## Hf-doped (11-22)[1-100] symmetric tilt GB in hcp Ru, most open Ru substitutional site, solute coverage 1/0.95 nm⁻²
r2SCAN results
remark: this method missed its lab check
solute segregation energy, referenced to a substitutional site in bulk Ru (negative values favour segregation): -0.54 eV

## Mo at the Σ5 (310)[001] symmetric tilt grain boundary in bcc W, substituting for W, 1.26 solute atoms per nm²
r2SCAN + Landauer transport results
remark: this method missed its lab check on pure metals' clean boundaries; may not be converged
solute contribution to the specific grain boundary resistance: -0.010 fΩ m²
area-normalized resistance: 1.12 fΩ m²
mean electron reflection probability: 49.4 %
area-normalised Landauer conductance, G/A: 0.4402 ×10¹⁵ S/m²

## bare (110)-oriented copper surface, ordered monolayer of the thiol C4H10S (R-SH → RS* + ½ H2, R = butyl), surface density 3.72 molecules per nm², 1 in each cell
BEEF-vdW on rev-vdW-DF2 geometries results
remark: not checked against measurements
work function of the unfunctionalized surface: 4.66 eV

## a-In–Ga–Zn–O with cation ratio In:Ga:Zn = 1:3:2, O atom (of a hydroxyl; neighbours Ga at 1.92 Å (which has 5 O), In at 2.18 Å (5 O); H at 0.980 Å; 0.98 Å from the defect) at interstitial H (charge +1; as a hydroxyl; nearest metals Ga at 2.5 Å, In at 2.6 Å, Zn at 2.7 Å, Ga at 2.9 Å and Ga at 3.3 Å), broadening = 1 eV, energy calibrated to expt. ZnO peak
LAK with a full core hole on r2SCAN geometries results
remark: not checked against measurements; a learned potential made the glass
O K-edge XANES peak height (absolute cross section, peak 1 of 3): 1.32 Mb
O K-edge XAS peak cross-section (peak 2 of 3): 0.86 Mb
O K-edge absorption cross section at the 3rd of 3 peaks: 0.50 Mb

## hydroxylated β-Ga₂O₃(010) surface with 5.8 terminal and 5.8 bridging OH groups per nm², surface O atom (bonded to 2 Ga, and to Ga of the adsorbate; 1.8 Å below the adsorbate-free surface's top heavy atom) beside the adsorbed product of the step O-GaMe2* + N2O → O-GaMe(OMe)* + N2 (earlier: GaMe3 binds at O-H and loses Me as CH4), 0.73 nm⁻² coverage
PBEsol ΔSCF on r2SCAN+rVV10 geometries results
remark: its lab check passed, but had no case like this; the product may have lower forms
O 1s binding energy (referenced to the vacuum level of the adsorbate-free surface, calibrated to one measured line): 536.26 eV
O 1s core-level shift with respect to the substrate line: 0.49 eV

## Nd-doped, O-deficient anatase TiO₂ (2 Nd_Ti + 1 V_O in 16 f.u.), energetically preferred among sampled configurations, mechanically free, P1 structure, axes a ≤ b of the anatase parent cell
PBEsol results
remark: not checked against measurements; the anatase cell is partly reconstructed; an anion lies between two sites, so this means little; functionals give different space groups; includes local shifts around the defects
average polar displacement of Ti along a: 0.006 Å
mean polar displacement Δ_Ti along b: 0.017 Å
mean Ti polar displacement along the c axis: 0.034 Å

## β-ZrF₄(100) bearing one additional ZrF₄ unit, reaction Zr* + 4 F* + HCOOH(g) → ZrF3(HCOO)(g) + HF(g) at the added Zr atom (originally bonded to 6 F), 1.54 nm^2 surface supercell
r2SCAN+rVV10 results
remark: this method missed its lab check on which materials etch
overall reaction energy per atom removed: 2.25 eV

## β-Si3N4(0001) with 6.0 NH2 and 6.0 NH per nm², band of the symmetric N-H stretch of weakly hydrogen-bonded NH2 bonded to Si (one mode per cell) at the reacting site after the step N-H* + N-Hf(NH2)3* → (N)2Hf(NH2)2* + NH3 (earlier: HfCl4 binds at N-H and loses Cl as HCl, then NH3 replaces the grafted group's Cl with NH2, releasing HCl (three times)), 1.5 nm² cell
rev-vdW-DF2 results
remark: such values missed their lab check in r2SCAN+rVV10; the product may have lower forms
band position (harmonic approximation): 3404 cm^-1

## 4H-CSi, Mg_Si-Si_C pair, 4H, charge state +3, S = 1/2, C(k) and Si(k) sites, approx. Cs symmetry
DD-PBE0 on HSE06 geometries results
net spin magnetization summed over all C sites: 0.28 electrons
net spin magnetization summed over all Mg sites: 0.13 electrons
net spin magnetization summed over all Si sites: 0.59 electrons

## the gas-phase abstraction IrH(CO)4 + O → Ir(CO)4 + OH
CCSD(T)//ωB97X-D3(BJ) results
remark: the same calculation in ωB97M-V missed its lab check on activation energies; strong spin-orbit coupling is left out; its basis overbinds saddles with such heavy atoms, so the barrier is probably too low
298 K activation enthalpy for the triplet channel measured from the separated-reactant asymptote: 3.0 kJ mol⁻¹

## SiF₂I* → SiF₂* + I* on Si/Ti-terminated Ti₅Si₃(0001)
harmonic transition-state theory on r2SCAN+rVV10//rev-vdW-DF2 results
remark: the same calculation in rev-vdW-DF2 missed its lab check on barriers; run without spin, with rev-vdW-DF2's change with spin added; the program warned about an electronic state; the barrier may be far too high, as the top wasn't joined to the reactant; no saddle, as the path falls straight to the products
log10(k_f/s⁻¹) at 200 °C: 5.0
log10(k_f/s⁻¹) at 300 °C: 6.3
log10(k_f/s⁻¹) at 400 °C: 7.1
log10 of the reverse rate constant in s⁻¹ at 300 °C, per site at unit coverages: -5.1

## Cu at the coincidence interface of Rh(111) with Ti(0001), one solute atom per 1.00 nm², matched at 16:13 surface cells, rotated by 13.9°, Ti strained by 1.6% and 1.6%
PBEsol results
remark: the same calculation in r2SCAN missed its lab check; an idealized interface, with no sites tried inside the Ti; a lower structure may exist; the conductor would break within itself first
Rice-Wang ΔW_sep per solute, solute retained on the cleaved Ti surface (< 0 embrittling): 0.04 eV